First-principles data

OH-terminated amorphous SiO2 (4.1 OH nm⁻²), Mo(CO)6 adsorbed on a full inhibitor layer of butanoic acid (bound by nPrCOOH + OH* → C4H7O2* + H2O; 3.4 per nm²), 1.45 nm² cell; HSE06-D3(BJ)//r2SCAN+rVV10 (remark: not checked against measurements; one patch of a glass that a learned potential made; the slab has a lower form); molecular adsorption energy (negative if bound) -0.59 eV